According to DFT (PBEsol), Sr3Ca3Ga4As8 (C2) has a hole conductivity effective mass (directional harmonic mean) of 0.194 m0, a polycrystalline shear modulus in the Voigt-Reuss-Hill approximation of 26.96 GPa, a Hill Young's modulus EH of 68.29 GPa, an ω_max(Γ) of the simulation cell of 251.1 cm⁻¹, an alloy formation enthalpy from the C2/c parent compounds Ca3Ga2As4 and Sr3Ga2As4 of 5.754 meV per atom and a Poisson's ratio from the Hill-averaged bulk and shear moduli of 0.267. At the r2SCAN meta-GGA level, Y2ScInN4 (Cmmm) (at 2 GPa) (remark: doubtful) shows a static relative permittivity of 80.0.